Within DD-RSH-CAM, Li2Ga2S3Te (C2, No. 5) is found to have a calculated direct band gap of 3.957 eV.
Kr (Fm-3m) (+2% biaxial strain in the (111) plane) was studied in PBEsol+D3(BJ)+SOC, where its calculated direct band gap equals 6.952 eV. Experiment gives unstrained Kr (solid, Fm-3m) a band gap of 11.6 eV (single crystal).
C10H12P2O4 (P-1, No. 2) was studied in HSE06+D3, where its calculated direct band gap equals 4.883 eV.
ε-bismuth(III) oxide ((001) biaxial strain, ε∥ = -3.6%, ε⊥ = 0) was studied in HSE06, where its calculated direct band gap equals 2.948 eV. In the lab, unstrained Bi2O3 (β, tetragonal, P-421c) shows a band gap of 2.58 eV.
Within HSE06, gallium niobate (GaNbO4) (C2/m, No. 12) is found to have a calculated direct band gap of 5.547 eV.
Within HSE06, KO3Br (P21/m, No. 11) is found to have a calculated direct band gap of 5.766 eV.
Within r²SCAN, BeZn3Te4 (I-42m, No. 121) is found to have a calculated direct band gap of 2.364 eV.
Within LDA, C20H8I2Mn2O8S2 (P-1, No. 2) is found to have a calculated direct band gap of 1.792 eV.
Ca2CO4 (Pnma, No. 62) was studied in PBEsol, where its calculated direct band gap equals 3.886 eV.
Within r2SCAN0, guanajuatite (bismuth(III) selenide) (+1.5% strain along [010], no Poisson relaxation) is found to have a calculated direct band gap of 2.344 eV. Measurements on unstrained Bi2Se3 (R-3m) find a band gap of 0.3 eV (298 K).
RbBeAs (P63/mmc, No. 194) (keeping the RbBeP lattice) was studied in mBEEF, where its calculated direct band gap equals 1.365 eV.
Within revPBE0, Ag4SeF2 (I4/mmm, No. 139) is found to have a calculated direct band gap of 3.989 eV.